Calculated properties

cubic TaSn in No. 198
functional: r2SCAN meta-GGA
formation enthalpy: 0.1 eV/atom

BaCuCrTe3 in P21/m
functional: r2SCAN+rVV10
remark: doubtful: it includes the strain energy of another functional's geometry
formation enthalpy: -0.9 eV/atom

monoclinic Sr$_2$In$_3$Bi$_2$ in No. 12
functional: DFT (PBEsol)
formation enthalpy: -0.4 eV/atom

rhombohedral YFeGe$_2$ in No. 166
functional: MACE-MPA-0 (machine-learned potential)
remark: not the ground state
formation enthalpy: -0.5 eV/atom

orthorhombic MgPt$_4$Ni$_2$Pd$_2$ in No. 44
functional: r2SCAN meta-GGA
remark: doubtful
formation enthalpy: -0.2 eV/atom

monoclinic Ta$_2$ZnBrCl$_5$ in No. 8
functional: DFT-LDA
remark: doubtful: it includes the strain energy of another functional's geometry
formation enthalpy: -1.2 eV/atom

tetragonal Cu$_2$ZnGeSe$_4$ (copper zinc germanium selenide) in No. 82
functional: WC
remark: doubtful: it includes the strain energy of another functional's geometry
formation enthalpy: -0.3 eV/atom

monoclinic RbKGe$_2$H$_6$ in No. 6
functional: GAM
formation enthalpy: -0.1 eV/atom